[DFT (r2SCAN)] GaAs (gallium monoarsenide) (F-43m, #216), interstitial F atom at the Ga-type core of a perfect 60-degree dislocation, Burgers vector 1/2⟨110⟩, line along ⟨110⟩, glide plane (111), core structure: glide set, with a 5/7 ring and a single period, one defect per 16.0 Å of line (remark: this method missed its lab check in Si; includes the potential of a charged line, which depends on the cell): binding energy to the dislocation (positive if they attract, Fermi level 0.16 eV above the valence band) = 1.51 eV, binding energy to the dislocation (positive if they attract, Fermi level 0.72 eV above the valence band) = 1.39 eV
[DFT (r2SCAN)] AlAs (F-43m), B on Al's site at the Al core of the perfect 60° dislocation, Burgers vector 1/2⟨110⟩, line along ⟨110⟩, glide plane (111), core structure: glide set, with a 5/7 ring and a single period, one defect per 16.1 Å of line (remark: this method missed its lab check in Si): binding energy to the dislocation (positive if they attract, Fermi level 0.4 eV above the valence band) = 1.04 eV, binding energy to the dislocation (positive if they attract, Fermi level 1.21 eV above the valence band) = 1.05 eV
[dielectric-dependent r2SCAN hybrid on r2SCAN geometries] Si (Fd-3m), interstitial Be at the 30° Shockley partial, Burgers vector 1/6⟨112⟩, line along ⟨110⟩, glide plane (111), core structure: glide set, with its core atoms paired along the line, one defect per 15.4 Å of line (remark: the same calculation in r2SCAN missed its lab check): binding energy to the dislocation (positive if they attract, Fermi level at mid-gap, charge 0 at the core and +1 in the bulk) = 0.93 eV
[DFT (r2SCAN)] GaN (gallium mononitride) (P6_3mc, #186), N interstitial at the perfect 1/3⟨11-20⟩(0001) screw dislocation, Burgers vector 1/3⟨11-20⟩, line along ⟨11-20⟩, core structure: shuffle set, in the middle of a six-membered ring, one defect per 12.7 Å of line (remark: this method missed its lab check in Si): binding energy to the dislocation (positive if they attract, Fermi level 0.16 eV above the valence band) = 2.31 eV, binding energy to the dislocation (positive if they attract, Fermi level 2.15 eV above the valence band) = 3.71 eV
[HSE06 on r2SCAN geometries] BN (boron nitride) (F-43m, #216), Ni replacing B at a full screw dislocation, Burgers vector 1/2⟨110⟩, line along ⟨110⟩, lowest core structure found, one defect per 10.2 Å of line (remark: the same calculation in r2SCAN missed its lab check in Si): binding energy to the dislocation (positive if they attract, charge -1) = 2.05 eV, binding energy to the dislocation (positive if they attract, charge 0) = 1.80 eV
[DFT (r2SCAN)] GaP (gallium monophosphide) (F-43m, #216), substitutional C on the P site at the P core of a Lomer dislocation, Burgers vector 1/2⟨110⟩, line along ⟨110⟩, glide plane (001), core structure: 5/7 ring, one defect per 15.4 Å of line (remark: this method missed its lab check in Si; includes the potential of a charged line, which depends on the cell; the crystal between the cell's cores is strongly sheared): binding energy to the dislocation (positive if they attract, charge -1) = 1.30 eV
[HSE06 on r2SCAN geometries] SiC (carborundum) (F-43m, #216), Si-site V at a perfect (undissociated) screw dislocation, Burgers vector 1/2⟨110⟩, line along ⟨110⟩, core structure: glide set, reconstructed with a double period, one defect per 12.3 Å of line (remark: the same calculation in r2SCAN missed its lab check in Si): binding energy to the dislocation (positive if they attract, Fermi level at mid-gap, charge 0 at the core and +1 in the bulk) = 1.10 eV, binding energy to the dislocation (positive if they attract, charge +1) = 0.83 eV, binding energy to the dislocation (positive if they attract, charge 0) = 1.14 eV
[r2SCAN on PBEsol geometries] Pt (Fm-3m), Al on Pt's site at the 1/2⟨110⟩ 60° dislocation, Burgers vector 1/2⟨110⟩, line along ⟨110⟩, glide plane (111), one defect per 8.3 Å of line (remark: this method missed its lab check in other metals; only the best place tried, as it's hardly bound or is repelled): binding energy to the dislocation (positive if they attract) = 0.01 eV
[DFT (r2SCAN)] ZnS (zinc monosulfide) (F-43m, #216), S-site P in the core of the 30° S-core Shockley partial, Burgers vector 1/6⟨112⟩, line along ⟨110⟩, glide plane (111), core structure: glide set, unreconstructed, one defect per 15.2 Å of line (remark: this method missed its lab check in Si; includes the potential of a charged line, which depends on the cell): binding energy to the dislocation (positive if they attract, Fermi level at mid-gap, charge +1 at the core and -1 in the bulk) = 0.68 eV, binding energy to the dislocation (positive if they attract, charge +1) = 2.96 eV, binding energy to the dislocation (positive if they attract, charge -1) = -0.29 eV
[HSE06 on r2SCAN geometries] AlN (aluminium nitride) (P6_3mc, #186), O substituting for N at an a-type threading edge dislocation (TED), Burgers vector 1/3⟨11-20⟩, line along [0001], glide plane (1-100), core structure: 4 ring, one defect per 10.0 Å of line (remark: the same calculation in r2SCAN missed its lab check in Si; the clean core has a lower form, which was corrected for): binding energy to the dislocation (positive if they attract, charge +1) = 1.33 eV
[dielectric-dependent r2SCAN hybrid on r2SCAN geometries] InP (F-43m), In vacancy at the P core of the perfect 60° dislocation, Burgers vector 1/2⟨110⟩, line along ⟨110⟩, glide plane (111), core structure: glide set, with a 5/7 ring and a single period, one defect per 16.7 Å of line (remark: the same calculation in r2SCAN missed its lab check in Si; the core shifts or is rebuilt, so it depends on the defects' spacing; includes the potential of a charged line, which depends on the cell; a neighbour fills the vacancy at the core or in the bulk): binding energy to the dislocation (positive if they attract, charge +1) = 2.02 eV
[dielectric-dependent r2SCAN hybrid on r2SCAN geometries] BP (boron monophosphide) (F-43m, #216), copper interstitial at the P-core 30-degree Shockley partial, Burgers vector 1/6⟨112⟩, line along ⟨110⟩, glide plane (111), core structure: glide set, with its core atoms paired along the line, one defect per 12.8 Å of line (remark: the same calculation in r2SCAN missed its lab check in Si; includes the potential of a charged line, which depends on the cell): binding energy to the dislocation (positive if they attract, Fermi level at mid-gap, charge -1 at the core and +1 in the bulk) = 1.46 eV
[RPBE on PBEsol geometries] Mo (Im-3m), Os on Mo's site at the 1/2⟨111⟩ 71° mixed dislocation, Burgers vector 1/2⟨111⟩, line along ⟨111⟩, glide plane (110), one defect per 8.1 Å of line (remark: the same calculation in r2SCAN missed its lab check in other metals): binding energy to the dislocation (positive if they attract) = 0.60 eV
[HSE06 on r2SCAN geometries] ZnO (P63mc), N on O's site at the perfect basal screw dislocation, Burgers vector 1/3⟨11-20⟩, line along ⟨11-20⟩, core structure: shuffle set, in the middle of a six-membered ring, one defect per 12.9 Å of line (remark: the same calculation in r2SCAN missed its lab check in Si): binding energy to the dislocation (positive if they attract, Fermi level 0.03 eV above the valence band) = 2.71 eV, binding energy to the dislocation (positive if they attract, Fermi level 2.46 eV above the valence band) = 0.16 eV
[dielectric-dependent r2SCAN hybrid on r2SCAN geometries] Ge (germanium) (Fd-3m, #227), Lomer edge dislocation with an Ge interstitial, Burgers vector 1/2⟨110⟩, line along ⟨110⟩, glide plane (001), core structure: 5/7 ring, one defect per 16.1 Å of line (remark: the same calculation in r2SCAN missed its lab check in Si; an electronic state is unsure; the crystal between the cell's cores is strongly sheared): binding energy to the dislocation (positive if they attract, Fermi level 12% of the way up the gap, charge 0 at the core and +2 in the bulk) = 1.89 eV
[r2SCAN on PBEsol geometries] Ta (elemental tantalum) (Im-3m, #229), Rh_Ta at a ⟨100⟩-type edge dislocation, Burgers vector ⟨100⟩, line along ⟨011⟩, glide plane (011), one defect per 9.3 Å of line (remark: this method missed its lab check): binding energy to the dislocation (positive if they attract) = 0.89 eV
[HSE06 on r2SCAN geometries] AlSb (aluminium antimonide) (F-43m, #216), tellurium on the antimony sublattice at the Al-core 30° Shockley partial dislocation, Burgers vector 1/6⟨112⟩, line along ⟨110⟩, glide plane (111), core structure: glide set, with its core atoms paired along the line, one defect per 17.5 Å of line (remark: the same calculation in r2SCAN missed its lab check in Si; includes the potential of a charged line, which depends on the cell): binding energy to the dislocation (positive if they attract, charge +1) = 0.35 eV
[r2SCAN on RPBE geometries] Co (P63/mmc), interstitial Co at the basal ⟨a⟩ edge dislocation, Burgers vector 1/3⟨11-20⟩, line along ⟨1-100⟩, glide plane (0001), one defect per 8.7 Å of line (remark: this method missed its lab check in other metals; this method wrongly puts fcc cobalt below hcp; may not be converged with the cell's size): binding energy to the dislocation (positive if they attract) = 1.56 eV
[HSE06 on r2SCAN geometries] GaSb (gallium(III) antimonide) (F-43m, #216), sulfur on the antimony sublattice at the Ga-core 90° Shockley partial dislocation, Burgers vector 1/6⟨112⟩, line along ⟨110⟩, glide plane (111), core structure: glide set, with the double-period reconstruction, one defect per 17.3 Å of line (remark: the same calculation in r2SCAN missed its lab check in Si; includes the potential of a charged line, which depends on the cell; an electronic state is unsure): binding energy to the dislocation (positive if they attract, charge +1) = 0.69 eV
[DFT (r2SCAN)] BAs (F-43m), Fe on B's site at the As core of the 30° Shockley partial, Burgers vector 1/6⟨112⟩, line along ⟨110⟩, glide plane (111), core structure: glide set, with its core atoms paired along the line, one defect per 13.5 Å of line (remark: this method missed its lab check in Si; the core shifts or is rebuilt, so it depends on the defects' spacing): binding energy to the dislocation (positive if they attract, charge 0) = 1.31 eV
[DFT-PBEsol] W (Im-3m), In on W's site at the ⟨100⟩ edge dislocation, Burgers vector ⟨100⟩, line along ⟨011⟩, glide plane (011), one defect per 8.9 Å of line (remark: the same calculation in r2SCAN missed its lab check): binding energy to the dislocation (positive if they attract) = 1.70 eV
[DFT-PBEsol] Nb (columbium) (Im-3m, #229), Sc solute substituting for Nb at the edge dislocation with Burgers vector 1/2⟨111⟩, Burgers vector 1/2⟨111⟩, line along ⟨112⟩, glide plane (110), one defect per 8.0 Å of line (remark: the same calculation in r2SCAN missed its lab check in other metals): binding energy to the dislocation (positive if they attract) = 0.63 eV